Task: estimate the r2SCAN result for Li2CdSb in Fm-3m, #225.
Answer: mean Bader charge on lithium atoms 0.87 e, mean Bader charge on cadmium atoms -0.29 e and mean Bader charge on antimony atoms -1.45 e

Task: estimate the r2SCAN result for Cu3Ag in P21/m.
Answer: Cu 3d contribution to N(E_F) in states per eV per Cu atom 0.093 and Ag 4d contribution to N(E_F) in states per eV per Ag atom 0.047

Q: What does r2SCAN give for La4RuPd2 in C2/m, #12?
A: The calculated band-gap energy is 0.00 eV.

Q: What does r2SCAN give for Hf2RhCu in P4/mmm?
A: The volume-normalized absorption cross section of a small nanosphere in water (400–700 nm) is 21 μm²/μm³ and the volume-normalized absorption cross section of a small nanosphere in water (700–1350 nm) is 5.7 μm²/μm³.

Q: What does r2SCAN give for TmZnAl in P63/mmc?
A: The bulk elastic modulus is 80 GPa.

Task: estimate the r2SCAN result for L12 Mg3In in Pm-3m, #221.
Answer: volume-normalized absorption cross section of a small nanosphere in water (400–700 nm) 7.5 μm²/μm³ and volume-normalized absorption cross section of a small nanosphere in water (700–1350 nm) 1.7 μm²/μm³

Q: What does r2SCAN give for Sc3GeTe2 in C2/c, #15?
A: The modulus of rigidity is 45.2 GPa, the Young modulus is 112 GPa, the Poisson ratio (ν) is 0.23, the D_calc is 5.33 g/cm3, the B is 69.7 GPa and the A_U is 0.52.

Task: estimate the r2SCAN result for Y5MgPd6 in Immm, #71.
Answer: mean Bader charge on yttrium atoms 1.66 e, mean Bader charge on magnesium atoms 1.50 e and mean Bader charge on palladium atoms -1.63 e

Q: What does r2SCAN give for Sr3InGaSn2 in Imm2, #44?
A: The electric field gradient V_zz at In is -5.78 ×10²¹ V/m², the In-site field-gradient asymmetry parameter is 0.27, the In quadrupolar coupling constant C_Q (absolute value) is 108 MHz, the highest zero-field quadrupole resonance frequency of the In nuclei is 17.9 MHz, the electric field gradient V_zz at Ga is -2.38 ×10²¹ V/m² and the Ga-site field-gradient asymmetry parameter is 0.09.

Q: What does r2SCAN give for Sr3MgPdO6 in R-3c, #167?
A: The n(Pd 4d) per atom summed over filled states is 7.9, the VBM-referenced center of mass of the occupied Pd 4d partial DOS is -3.58 eV, the n(O 2p) per atom summed over filled states is 5.2 and the VBM-referenced center of mass of the occupied O 2p partial DOS is -1.88 eV.

Q: What does r2SCAN give for Ag2InBS4 in I-4?
A: The electron eff. mass (ab plane) is 0.22 m_0 and the electron effective mass along c is 0.21 m_0.

Task: estimate the r2SCAN+rVV10 result for Cs6VAs4 in P63mc, #186.
Answer: cell volume per atom 40.8 A^3/atom

Task: estimate the r2SCAN+rVV10 result for RhSe in Cmcm, #63.
Answer: R(450 nm) 42 %, R(550 nm) 37 %, R(633 nm) 34 % and R(650 nm) 34 %

Task: estimate the r2SCAN+rVV10 result for Bi8Se7 in P-3m1, #164.
Answer: Bi 6s contribution to N(E_F) in states per eV per Bi atom 0.001, Bi 6p contribution to N(E_F) in states per eV per Bi atom 0.093 and Se 4p contribution to N(E_F) in states per eV per Se atom 0.008

Task: estimate the r2SCAN shifted to the HSE06 gap result for Li3MnTi2S6 in C2/m.
Answer: n_∞ 2.96, ε_inf 8.79, refractive index n (λ = 589 nm) 2.72, long-wavelength refractive-index anisotropy 0.630, birefringence value (Δn) at λ = 589 nm 1.645 and lowest photon energy with direct absorption coefficient α_dir ≥ 1 μm⁻¹ 1.37 eV

Task: estimate the r2SCAN+rVV10 result for Al2GeCl8 in C2/m, #12.
Answer: E(VB) − E(VB−1) 0.57 eV

Task: estimate the r2SCAN result for La2CoAgGa in P4/mmm, #123.
Answer: closest Co–Ga contact distance 2.28 Å, closest La–Co contact distance 2.64 Å and closest La–Ag contact distance 3.48 Å

Q: What does r2SCAN give for La6Zn5Bi in Cmmm, #65?
A: The R(450 nm) is 48 %, the R(550 nm) is 61 %, the R(633 nm) is 62 % and the R(650 nm) is 61 %.

Q: What does r2SCAN + spin-orbit coupling give for C8H12B2N4O5 in P21212, #18?
A: The valence-band spin splitting is 0.00 meV and the spin splitting Δ_CB is 0.00 meV.

Task: estimate the r2SCAN result for Sc5Ir6Zn in Immm, #71.
Answer: ρλ figure of merit along the worst transport axis 16.4 ×10⁻¹⁶ Ω m²

Q: What does r2SCAN give for Sc6As2P3S in C2/m, #12?
A: The S quadrupolar coupling constant C_Q (absolute value) is 1.34 MHz and the highest zero-field quadrupole resonance frequency of the S nuclei is 0.674 MHz.

Task: estimate the r2SCAN result for SrPbU2O8 in R-3m, #166.
Answer: average electron effective mass 4.10 m_0

Task: estimate the r2SCAN+rVV10 result for BiZr2Se6 in C2/m, #12.
Answer: unscreened Drude plasma energy 1.62 eV, minimum unscreened ħω_p over polarizations 0.78 eV, lowest plasmon energy 18.53 eV, solar absorptance of an opaque sample 65 %, light transmittance τ_v of a 10 nm layer 36 % and spectral width of the hyperbolic regime 0.00 eV

Q: What does r2SCAN give for CrCo2Ru in P4/mmm, #123?
A: The Co quadrupolar coupling constant C_Q (absolute value) is 15.6 MHz, the highest zero-field quadrupole resonance frequency of the Co nuclei is 3.16 MHz, the electric field gradient V_zz at Ru is -5.26 ×10²¹ V/m², the Ru-site field-gradient asymmetry parameter is 0.00, the Ru quadrupolar coupling constant C_Q (absolute value) is 58.5 MHz and the highest zero-field quadrupole resonance frequency of the Ru nuclei is 17.5 MHz.